crystal & space group & case & functional & result \\
\hline
Li4SrSe2Br2 & P4/mmm & -0.75% uniaxial strain along [110] & PET-OMAD-S (machine-learned potential) & energy relative to the unstrained cell 0.178 meV/atom; uniaxial stress, positive in tension -0.302 GPa \\
Tm₈CoIn₃ & P6₃mc, #186 & - & PBE & volume 26 Å³/atom \\
Ti₃ReS₈ & Pmm2, #25 & - & PBE+D3(BJ) & density of states within about 0.4 eV of the Fermi level 0.363 states/eV per atom \\
Cr₂FeRuN & P4/mmm, #123 & (110)-plane biaxial strain: +2% & PBE & density of states within about 0.2 eV of the Fermi level 1.262 states/eV per atom \\
Ni₃Ag₃Sn₂ & Pm, #6 & - & PBE & density of states within about 0.2 eV of the Fermi level 0.511 states/eV per atom \\
Al4C2Ge & R3m & - & LAK & volume 14 Å³/atom \\
Ca2NiB2O6 & P21/c & - & r²SCAN & theoretical gap between filled and empty bands at the mesh's k-points, which can be wider than the band gap (0 if under 0.1 eV) 2.95 eV \\
NbWO₅ & Amm2, #38 & (001)-plane biaxial strain: +1.2% & PBEsol & lattice constant a 3.872 Å; lattice constant b 3.853 Å; lattice constant c 12.82 Å; density 6.195 g/cm³; mean distance to the nearest neighbour 1.924 Å; shortest distance from Nb to its first shell of neighbours 1.898 Å \\